Calculations on monoclinic Sn₄Ag₃Au (C2/m) with DFT-PBE yield a heat of formation of -0.04 eV atom⁻¹.